Calculated properties

the reaction Mo(C6H6)(CO)3* + O* → Mo(CO)3* + cyclo[CH(O)CHCHCHCHCH]* on Mo(110) precovered with 9.1 O per nm² (periodic surface cell of 1.75 square nanometres) was studied in RPBE//rev-vdW-DF2 (remark: the path's real top is probably higher; only an estimate, as no saddle converged), where its barrier height from the separately adsorbed reactants equals 4.38 eV.